Simulation summary

Al5P4Sb (space group #44) / PET-MAD-S 1.6 (machine-learned potential) / shear modulus (Hill average) 41.82 GPa / Young's modulus (Hill average) 105.0 GPa / Poisson's ratio (Hill average) 0.256 / Vickers hardness (empirical estimate) 6.315 GPa / longitudinal speed of sound in a polycrystal 6.673 km/s / transverse speed of sound in a polycrystal 3.822 km/s